formula	symmetry	case	theory	remark	result
amorphous Al$_{2}$O$_{3}$ film on amorphous InGa$_{3}$Zn$_{2}$O$_{8}$	-	Zn atom (bonded to 3 O at 1.82 to 1.99 Å; 2.8 Å from the defect's centre; 0.2 Å into the amorphous InGa3Zn2O8 from the interface) at an O vacancy (charge +2; 0.2 Å into the amorphous InGa3Zn2O8 from the interface) in a stack	HSE06	one small model of the interface; includes a wider rearrangement of the stack	intrinsic-atomic-orbital (IAO) charge of Zn (ground state) 1.53 e
an adlayer of MeCp on Al-terminated D023-ZrAl3(110)	-	1.47 nm² cell	rev-vdW-DF2	not checked against measurements; lies above a mixture of thinner and denser layers in rev-vdW-DF2	mean formation energy per adsorbate (3.4 per nm², against CH4(g) and H2(g)) 5.68 eV
B out-diffusion at Sc-terminated ScSi(010)	-	axes c < a < b, 1.7 B atoms/nm², from its most stable site 2.15 to 4.3 Å deep to that up to 2.15 Å deep	BEEF-vdW on rescaled rev-vdW-DF2 geometries	not checked against measurements; run without spin, though it may be magnetic; the saddle leads to a state with a displaced host atom; not the effective barrier, as the route passes a lower minimum that would trap the atom	energy of the saddle point relative to the starting site (without zero-point energy) 1.13 eV
clean GaN(10-10)	-	surface Ga atom (bonded to 3 N, and to C of the adsorbate; 0.1 Å above the adsorbate-free surface's top heavy atom; one of 2 alike) beside reacted AlEt3 (split into C2H5Al (on Ga and N) and 2 × C2H5 (on Ga)), surface coverage 1.01 nm⁻²	r2SCAN ΔSCF on r2SCAN+rVV10 geometries	its lab check passed, but had no case like this; its calibration, in a metal, may not carry over; other products may be lower	core-level Ga 2p3/2 binding energy (from the vacuum level of the adsorbate-free surface, calibrated to one measured line) 1121.54 eV
In-Ga-Zn oxide (amorphous, 3:2:1 metal atomic ratio)	-	O atom (bonded to 1 In and 2 Ga; 2.92 Å from the defect) at an O vacancy (charge +2; the missing O was bonded to 1 In, 2 Ga and 1 Zn; nearest metals In at 2.3 Å, Ga at 2.3 Å, Ga at 2.4 Å, Zn at 2.9 Å and Ga at 3.0 Å)	HSE06 on r2SCAN geometries	such values missed their lab check; a learned potential made the glass; the sign means little, as η is near 1	quadrupole coupling C_Q of ¹⁷O 3.90 MHz
CH3NCH adsorbed on Si-terminated IrSi(011) (axes b < a < c) precovered with 7.6 Si per nm²	-	1.57 nm² cell	r2SCAN+rVV10//rev-vdW-DF2	the same calculation in rev-vdW-DF2 missed its lab check on clean surfaces	formation energy (against CH4(g), NH3(g) and H2(g)) 0.65 eV; change in adsorption energy from the clean surface (positive if weaker) -0.96 eV
Fe adatom on Cu(111)	-	unreacted with the surface	RPBE	the same calculation in r2SCAN+rVV10 missed its lab check	binding energy against the free atom (positive if bound) 2.36 eV
clean MgO(100) surface	-	etch step CCl4(g) → CCl3 (on 2 Mg) + Cl (on 2 Mg), where the CCl3 is held only through its Cl, with no bond from its C to the surface (CCl4 breaking its C-Cl bond), simulation cell of 1.41 nm²	transition-state theory on RPBE//r2SCAN+rVV10	not checked against measurements; the saddle may be that of another motion	log10 of the rate of crossing the barrier in s⁻¹ (from the gas at 1 Torr, per free site, 25 °C) -27.1; log10 of the rate of crossing the barrier in s⁻¹ (from the gas at 1 Torr, per free site, 250 °C) -13.7; log10 of the rate of crossing the barrier in s⁻¹ (from the gas at 1 Torr, per free site, 600 °C) -6.4
Ge(100)-p(2×2) (clean, buckled dimers)	-	band of the Mo-Cl stretch of Cl bonded to Mo (one mode per cell) at the reacting site before the step MoO2Cl* → MoO2* + Cl* (earlier: MoO2Cl2 dissociates at its bond to Cl), in-plane cell area of 1.3 nm²	r2SCAN+rVV10	-	mean length of the stretching bonds 2.260 Å; Cartesian force constant between the bond's two atoms (along the bond) 14.1 eV/Å²
TiSi2	Cmcm	P trapped at a vacancy of Si, the lowest of the inequivalent Si sites, P next to 2 Si and 6 Ti	RPBE on rescaled r2SCAN geometries	not checked against measurements; the lowest interstitial has a host atom off its site, which may take a high barrier to reach; in the undisturbed crystal it would dissolve less, bind to vacancies more strongly and perhaps move faster	binding energy of interstitial P to the vacancy (positive if they attract, without zero-point energy) 4.90 eV; binding energy of interstitial P to the vacancy (positive if they attract, with zero-point energy from r2SCAN) 4.90 eV
N_O near the a-SiO$_{2}$/a-InGaZnO$_{4}$ interface	-	1.3 Å deep in a-InGaZnO$_{4}$, measured from interface 1	HSE06	one site in one model; a metastable level; this method missed its lab check	transition level above valence band of amorphous InGaZnO4 (+1/0) 1.27 eV
Sc+W co-substituted Hf$_{0.5}$Zr$_{0.5}$O$_{2}$ with the tetragonal P42/nmc structure (cation-site fractions: 12.5% Sc, 6.25% W)	-	zero external stress, random alloy modelled by one Hf$_{13}$Zr$_{13}$Sc$_{4}$W$_{2}$O$_{64}$ SQS	HSE06 on r2SCAN+rVV10 geometries	not checked against measurements; the tetragonal cell is distorted, and is tetragonal only on average	calculated band gap (counting any defect levels) 4.56 eV
Cu at the Σ19 (331) symmetric tilt grain boundary about [1-10] in fcc Al	-	interstitially segregated, 1.15 solute atoms per square nanometre	r2SCAN	-	shortest Cu-Al distance 2.35 Å; expansion normal to the boundary, relative to the clean one 0.11 Å
the aqueous equilibrium [Cd(C2H6O7P2)(H2O)4] ⇌ [Cd(C2H5O7P2)(H2O)4]⁻ + H⁺	-	ligand, in any protonation state: 1-hydroxyethane-1,1-diphosphonate	r2SCAN-D4/SMD//B3LYP-D4 with no outer waters and a literature proton hydration energy	the same calculation in ωB97M-V/SMD missed its lab check; the method's mean absolute error on like measurements is 4.0 log units	pKa at 25 °C 6.5
Cu3Al	Pmmn	free-standing 1.26 nm thick (100) film, with the a axis shorter than b, 6 atomic layers	PBEsol on rescaled r2SCAN geometries	not checked against measurements	excess energy over the bulk crystal (0 K) 0.184 eV/atom; excess energy per nominal surface area (0 K) 1.54 J/m²
w-AlN	-	complex of a Ga dopant on an Al site and a B dopant on an Al site, charge +1, C1 symmetry, local vibrational mode: the 2nd highest of 2	r2SCAN	-	share of the mode's kinetic energy (on the defect's B) 0.58; share of the mode's kinetic energy (on an N 1.53 Å from the defect's B, the higher in share of 2 such) 0.12; share of the mode's kinetic energy (on an N 1.53 Å from the defect's B, the lower in share of 2 such) 0.10; share of the mode's kinetic energy (on an N 1.52 Å from the defect's B) 0.03; angle of the motion from the c axis (for the defect's B) 32 degrees
a free-standing (111) film of 5 cation layers cut from cubic (fluorite, Fm-3m) CeO2	-	with 5 HF taken up on each face per 51 Å² cell	one-shot HSE06 on r2SCAN+rVV10 orbitals and geometries	not checked against measurements	surface energy (mean of both faces, relative to the crystal and free HF at 0 K) -0.93 J/m²; energy relative to the bulk cubic (fluorite, Fm-3m) phase and free HF at 0 K -297.4 meV per cation; energy change from the bare film (per HF taken up, negative if favorable) -1.106 eV
HfC	Fm-3m	vacancy-mediated migration of Au, on the Hf sublattice, in a pair with one Hf vacancy	RPBE on r2SCAN geometries	not checked against measurements	solute-vacancy binding energy (positive if they attract) 3.03 eV
Rh	Fm-3m	(211) surface, 15.5 Å slab, relaxed in the 1×1 cell, cut between atomic planes 0.78 Å apart, for the Rh atom 2.21 Å below the outermost atom	r2SCAN	r2SCAN probably overstates the clean faces' magnetism	outward displacement from the bulk site -0.03 Å; lateral displacement from the bulk site 0.00 Å; Bader charge 0.04 e; shortest Rh-Rh distance 2.588 Å
α-cristobalite SiO2(101) with 4.9 single silanols per nm²	-	one impact of a neutral 50 eV Ar atom, incident along the normal, on a line that passes 0.60 Å from H 0.1 Å above the top and 1.31 Å from O 0.3 Å below the top, slab at 0 K, depths below the host's highest atom, negative above it	r2SCAN molecular dynamics	the total energy wasn't well conserved; one trajectory, not a mean	kinetic energy of the slab (at 0.8 fs) 0.00 eV; kinetic energy of the slab (at 5 fs) 0.00 eV; kinetic energy of the slab (at 9.2 fs) 0.02 eV; kinetic energy of the slab (at 13.4 fs) 0.94 eV; kinetic energy of the slab (at 18.4 fs) 5.60 eV; kinetic energy of the slab (at 23.6 fs) 11.50 eV
the transition state of the gas-phase protolysis Mo(CH2CHCH2)4 + HCl → Mo(CH2CHCH2)3Cl + CH3CHCH2	-	singlet path, step 1 of 2	ωB97X-D3(BJ)	-	magnitude of the imaginary frequency 1094 cm-1; total Hirshfeld charge on the first reactant's atoms 0.34 e
short-circuited Ru(0001)/wurtzite Al$_{0.67}$Sc$_{0.33}$N(0001)/Ru(0001) capacitor	-	8 cation planes thick, ordered alloy with zigzag chains of the rarer cation, hcp Ru strained to fit the film, abrupt single-domain model, with 1 N added for each outermost cation at its top interface, polarized toward the top interface	RPBE on r2SCAN+rVV10 geometries	the same calculation in HSE06 missed its lab check	electron barrier (interface that the polarization points away from) 1.35 eV; electron barrier (interface that the polarization points toward) 1.75 eV; hole barrier (interface that the polarization points away from) 1.69 eV; hole barrier (interface that the polarization points toward) 1.29 eV
clean TiN(100)	-	S atom (in SH; bonded to H, and to 2 Ti of the surface) of the adsorbed product of the step H2S → SH* + H* (H2S dissociates at a bond to H), surface coverage 0.86 nm⁻²	PBEsol ΔSCF on r2SCAN+rVV10 geometries	its lab check passed, but had no case like this; the product may have lower forms	core-level S 2p3/2 binding energy (from the Fermi level, calibrated to one measured line) 161.80 eV
reaction AlH3(N(CH3)3)* → AlH3* + N(CH3)3* on Al/Co-terminated CoAl(110) precovered with 14.3 Al per nm²	-	in-plane cell area 0.91 nm²	optB88-vdW//rev-vdW-DF2	the same calculation in rev-vdW-DF2 missed its lab check on clean surfaces' barriers; the clean surface was searched harder than the layer	energy of the transition state less that on the clean surface, both relative to the gas 1.49 eV